With r2SCAN+U, we obtain for V5O9B [Cmc21] a shear modulus of 43 GPa and a Young's modulus of 118 GPa.

With HSE06 hybrid DFT, we obtain for BeMgSi2P4 [I-4] a lattice thermal conductivity in its best direction at 300 K by the Boltzmann equation in HSE06 of 38.73 W/(m K).